Simulation summary

## ScIr4CuGa2 (P4/mmm)
r²SCAN results
gallium 4s occupation number per atom: 1.1
band center ε_4s − EF of occupied Ga states: -7.70 eV
gallium 4p occupation number per atom: 2.4
band center ε_4p − EF of occupied Ga states: -4.29 eV

## orthorhombic LuMnInSe3 (#63)
r2SCAN+rVV10 results
lutetium 5d occupation number per atom: 2.0
lutetium 4f occupation number per atom: 14
occupied Lu 4f band center relative to the valence band maximum: -4.78 eV
manganese 3d occupation number per atom: 5.4
occupied Mn 3d band center relative to the valence band maximum: -3.00 eV
indium 5s occupation number per atom: 1.9

## Sr8In2Al (Immm)
r²SCAN results
indium 5s occupation number per atom: 1.6
band center ε_5s − EF of occupied In states: -4.96 eV
indium 5p occupation number per atom: 3.9
band center ε_5p − EF of occupied In states: -0.90 eV
aluminum 3p occupation number per atom: 3.7
band center ε_3p − EF of occupied Al states: -1.03 eV

## monoclinic CaInNbO5 (#15)
r²SCAN results
indium 5s occupation number per atom: 0.6
occupied In 5s band center relative to the valence band maximum: -4.93 eV
indium 5p occupation number per atom: 0.7
occupied In 5p band center relative to the valence band maximum: -2.90 eV
niobium 4d occupation number per atom: 2.5
occupied Nb 4d band center relative to the valence band maximum: -3.54 eV

## trigonal La3SbSe2 (#164)
r2SCAN+rVV10 results
lanthanum 5d occupation number per atom: 2.1
lanthanum 4f occupation number per atom: 0.2
band center ε_4f − EF of occupied La states: -2.14 eV
antimony 5s occupation number per atom: 1.5
band center ε_5s − EF of occupied Sb states: -9.20 eV
antimony 5p occupation number per atom: 3.7

## tetragonal Sr2IrSn8 (#123)
r²SCAN results
iridium 5d occupation number per atom: 8.2
band center ε_5d − EF of occupied Ir states: -3.02 eV
tin 5s occupation number per atom: 1.6
band center ε_5s − EF of occupied Sn states: -7.04 eV
tin 5p occupation number per atom: 2.6
band center ε_5p − EF of occupied Sn states: -2.97 eV

## cubic Ba2PrSbO6 (#225)
r²SCAN results
barium 5p occupation number per atom: 5.9
occupied Ba 5p band center relative to the valence band maximum: -11.06 eV
praseodymium 5d occupation number per atom: 1.5
occupied Pr 5d band center relative to the valence band maximum: -2.33 eV
antimony 5s occupation number per atom: 0.7
occupied Sb 5s band center relative to the valence band maximum: -6.96 eV

## cubic Rb2PtCl6 (#225)
r2SCAN+rVV10 results
rubidium 4p occupation number per atom: 6.0
occupied Rb 4p band center relative to the valence band maximum: -8.49 eV
platinum 5d occupation number per atom: 8.0
occupied Pt 5d band center relative to the valence band maximum: -3.23 eV
chlorine 3p occupation number per atom: 5.4
occupied Cl 3p band center relative to the valence band maximum: -1.65 eV

## tetragonal YPt2GeSi (#129)
r²SCAN results
germanium 4p occupation number per atom: 2.8
band center ε_4p − EF of occupied Ge states: -4.24 eV
silicon 3p occupation number per atom: 2.9
band center ε_3p − EF of occupied Si states: -4.38 eV

## InSbTe3 (Pnma)
r2SCAN+rVV10 results
indium 5s occupation number per atom: 1.1
occupied In 5s band center relative to the valence band maximum: -5.85 eV
indium 5p occupation number per atom: 1.7
antimony 5s occupation number per atom: 1.9
occupied Sb 5s band center relative to the valence band maximum: -8.59 eV
antimony 5p occupation number per atom: 2.7

## YIrGa5 (P4/mmm)
r²SCAN results
gallium 4p occupation number per atom: 2.0
band center ε_4p − EF of occupied Ga states: -3.81 eV

## tetragonal Sr2Ag3Ga5 (#115)
r²SCAN results
silver 4d occupation number per atom: 9.8
band center ε_4d − EF of occupied Ag states: -5.16 eV
gallium 4s occupation number per atom: 1.2
band center ε_4s − EF of occupied Ga states: -6.20 eV
gallium 4p occupation number per atom: 2.4
band center ε_4p − EF of occupied Ga states: -2.97 eV

## monoclinic C20H10F8N2 (#4)
r2SCAN+rVV10 results
carbon 2p occupation number per atom: 2.5
occupied C 2p band center relative to the valence band maximum: -6.02 eV
hydrogen 1s occupation number per atom: 0.6
occupied H 1s band center relative to the valence band maximum: -6.95 eV
nitrogen 2p occupation number per atom: 4.1
occupied N 2p band center relative to the valence band maximum: -6.09 eV

## monoclinic Na3Ag4F8 (#12)
r²SCAN results
silver 4d occupation number per atom: 9.8
band center ε_4d − EF of occupied Ag states: -1.84 eV
fluorine 2p occupation number per atom: 5.7
band center ε_2p − EF of occupied F states: -3.95 eV

## cubic TiFeCuAl (#216)
r²SCAN results
titanium 3d occupation number per atom: 3.0
band center ε_3d − EF of occupied Ti states: -1.96 eV
iron 3d occupation number per atom: 7.0
band center ε_3d − EF of occupied Fe states: -1.72 eV
copper 3d occupation number per atom: 9.6
band center ε_3d − EF of occupied Cu states: -3.86 eV

## C26H34Ag2N10O6 (P-1)
r2SCAN+rVV10 results
silver 4d occupation number per atom: 9.9
occupied Ag 4d band center relative to the valence band maximum: -1.87 eV
carbon 2p occupation number per atom: 2.6
occupied C 2p band center relative to the valence band maximum: -5.31 eV
oxygen 2p occupation number per atom: 4.7
occupied O 2p band center relative to the valence band maximum: -4.20 eV

## HfNiIrZn (I-4m2)
r²SCAN results
hafnium 5d occupation number per atom: 3.3
band center ε_5d − EF of occupied Hf states: -3.18 eV
nickel 3d occupation number per atom: 8.9
band center ε_3d − EF of occupied Ni states: -2.07 eV
iridium 5d occupation number per atom: 8.2
band center ε_5d − EF of occupied Ir states: -3.09 eV

## rhombohedral V2Co3Ga2 (#166)
r²SCAN results
vanadium 3d occupation number per atom: 3.9
band center ε_3d − EF of occupied V states: -2.44 eV
cobalt 3d occupation number per atom: 7.9
band center ε_3d − EF of occupied Co states: -2.44 eV
gallium 4s occupation number per atom: 1.1
band center ε_4s − EF of occupied Ga states: -7.32 eV

## lukechangite-(Ce) (Na3Ce2(CO3)4F)
r2SCAN+U results
cerium 5d occupation number per atom: 1.1
occupied Ce 5d band center relative to the valence band maximum: -5.77 eV
cerium 4f occupation number per atom: 1.2
occupied Ce 4f band center relative to the valence band maximum: -0.26 eV
carbon 2p occupation number per atom: 1.4
occupied C 2p band center relative to the valence band maximum: -8.01 eV

## tetragonal LaCoAl6 (#123)
r²SCAN results
lanthanum 5d occupation number per atom: 2.3
band center ε_5d − EF of occupied La states: -2.25 eV
lanthanum 4f occupation number per atom: 0.2
band center ε_4f − EF of occupied La states: -1.35 eV
cobalt 3d occupation number per atom: 8.1
band center ε_3d − EF of occupied Co states: -1.38 eV

## triclinic C18H13ClN2O2 (#2)
r2SCAN+rVV10 results
carbon 2p occupation number per atom: 2.7
occupied C 2p band center relative to the valence band maximum: -4.99 eV
hydrogen 1s occupation number per atom: 0.6
occupied H 1s band center relative to the valence band maximum: -5.82 eV
oxygen 2p occupation number per atom: 4.8
occupied O 2p band center relative to the valence band maximum: -3.37 eV

## orthorhombic La2Cu3Ga (#69)
r²SCAN results
gallium 4s occupation number per atom: 1.3
band center ε_4s − EF of occupied Ga states: -6.30 eV
gallium 4p occupation number per atom: 2.5
band center ε_4p − EF of occupied Ga states: -1.82 eV

## tetragonal TaIrAl (#107)
r²SCAN results
tantalum 5d occupation number per atom: 4.1
band center ε_5d − EF of occupied Ta states: -2.35 eV
iridium 5d occupation number per atom: 8.0
band center ε_5d − EF of occupied Ir states: -3.43 eV
aluminum 3p occupation number per atom: 2.3
band center ε_3p − EF of occupied Al states: -4.06 eV

## HoAg2In (Fm-3m)
r²SCAN results
indium 5p occupation number per atom: 2.7
band center ε_5p − EF of occupied In states: -2.53 eV